Computed values

Crystal & Functional & Shortest bond from adsorbate C to surface Mo [Å] & Shortest bond from adsorbate O to surface Mo [Å] & Longest C-C bond length within the adsorbate [Å] & C-O bond length within the adsorbate [Å] \\
\hline
CH3CCHC(CH2)O adsorbed on Mo(110) & rev-vdW-DF2 & 2.21 & 2.13 & 1.52 & 1.37 \\